Computed values

| compound | symmetry | method | refractive index in HSE06 | birefringence in HSE06 | experiment |
|---|---|---|---|---|---|
| scheelite SrWO4 | I41/a | HSE06, on the structure from r²SCAN, of the electrons alone, at long wavelengths | 1.798 | 0.008 | refractive index = 1.8897 (scheelite, single crystal, at 632.8 nm, in the basal plane, minimum deviation prism) |